{"formula": "trigonal MoVS4", "sg": "P-3m1", "xc": "LDA", "D(E) averaged from about 0.4 eV below to about 0.4 eV above EF [states/eV per atom]": 0.354, "spin polarization near EF [%]": -8.74, "maximum site-projected spin moment [μ_B]": 0.511}
{"formula": "tetragonal TiTaO4", "sg": "I4_1md", "xc": "PW91", "D(E) averaged from about 0.4 eV below to about 0.4 eV above EF [states/eV per atom]": 0.492}
{"formula": "trigonal HfTi2N3", "sg": "P-3m1", "case": "Sn_Hf defect, sublattice concentration 1/4", "xc": "RPBE", "D(E) averaged from about 0.4 eV below to about 0.4 eV above EF [states/eV per atom]": 0.380}
{"formula": "monoclinic Pt2SSe2Te", "sg": "Pm", "case": "neutral H_i defect, simulation box of 24 atoms", "xc": "rev-vdW-DF2", "D(E) averaged from about 0.4 eV below to about 0.4 eV above EF [states/eV per atom]": 0.313}